Computed values

At the r2SCAN+rVV10 level, HfTb3K3S8 (space group R-3m, no. 166) (remark: 4f levels left out) shows a computed bandgap energy of 2.25 eV. At the r2SCAN+rVV10 level, Bi6ThCe2Sr3 (space group C2/m, no. 12) shows a computed bandgap energy of 0.00 eV. At the hybrid DFT (HSE06) level, scandium(III) fluoride (space group Pm-3m, no. 221) shows a computed bandgap energy of 8.80 eV. At the DFT (r2SCAN) level, Zr2Fe2GeSiC (space group Cm) shows a computed bandgap energy of 0.00 eV. At the DFT (r2SCAN) level, SrNiCuGa (space group R3m) shows a computed bandgap energy of 0.00 eV. According to hybrid DFT (HSE06), LaPbO2Cl (space group P21/m, no. 11) has a computed bandgap energy of 4.24 eV. At the hybrid DFT (HSE06) level, MoWBa2O8 (space group I-4, no. 82) shows a computed bandgap energy of 5.69 eV. At the hybrid DFT (HSE06) level, C22H20Br2N4O6S2 (space group P-1, no. 2) shows a computed bandgap energy of 3.27 eV.